With r2SCAN+SOC, we obtain for triclinic Sr3Ag3Zn7Ga (P1) (dopants on mutually distant sites) a DOS near EF (about ±0.4 eV) of 0.415 states/eV per atom. Calculations on the (11-20) surface plane of rhombohedral CsEuS2 (R-3m) (4.1 Å thick layer) with r²SCAN yield an ionization potential (IP) of 4.76 eV.